H-terminated Si(111) (initially one H per surface Si) with 0.9 H atoms per nm² replaced by Cl, recoil ejection of SiCl from the surface, kick along the outward normal to the group SiCl as a whole, which has 3 Si-Si bonds to the surface and whose Si lies 2.09 Å below the highest atom, 1.15 nm² cell at 0 K / RPBE on r2SCAN geometries (remark: the same calculation in r2SCAN missed its lab check on differences between elements' cohesive energies) / frozen-atom removal energy (to take neutral SiCl far away with every atom frozen): 5.36 eV